- amorphous Ni3Si, melt-quenched, begun with parallel moments: PBEsol (remark: one sample is partly crystalline; a learned potential made the glass) typical spacing between each silicon atom and the closest other silicon atom 2.90 Å, typical nearest-neighbour distance from Si to Ni 2.23 Å, typical spacing between each nickel atom and the closest other nickel atom 2.39 Å